Pca2_1 Hf0.5Zr0.5O2 (001) slab in vacuum (6 cation layers), polar axis c, Hf and Zr in alternate planes, 1×2 cell, with 2 × (OH⁻ added on the positive face and H⁺ added on the negative face), doped with 1 Ce for Hf per 53 Å² cell, dopants in the middle layers
functional: r²SCAN on r²SCAN+rVV10 geometries
remark: not checked against measurements
solution energy per Ce, taking up fluorite CeO2 and giving off monoclinic HfO2: 0.513 eV per Ce

Pca2_1 ZrO2 (100) slab in vacuum (6 cation layers), polar c axis, 1×2 lateral cell of 51 Å², no passivation, 1 substitutional Ce on Zr in the first cation layer
functional: r²SCAN+rVV10
remark: not checked against measurements
solution energy per Ce, taking up fluorite CeO2 and giving off monoclinic ZrO2: -0.120 eV per Ce
dopant-induced shift in the vacuum-level step ΔE_vac (dopant side minus far side): -0.20 eV